First-principles data

With B3LYP-D4/C-PCM with no outer waters, we obtain for aqueous-phase [Sc(C₃H₂O₄)(OH)(H₂O)₄] (pentagonal bipyramidal, singlet, ligand bound by 2 carboxyl O; ligand, in any protonation state: malonate) a bond length from Sc to the ligand's carboxyl O of 2.132 Å, a bond length from Sc to hydroxide of 1.954 Å, a shortest bond length from Sc to water of 2.264 Å and a longest bond length from Sc to water of 2.343 Å.